Simulation summary

* Pd$_{5}$ScSb [P4/mmm], using the ScPd$_{5}$As cell parameters: HSE calculated bandgap energy 0.00 eV
* TaZr$_{3}$C$_{2}$N$_{2}$ [R$\bar{3}$m]: LDA calculated bandgap energy 0.00 eV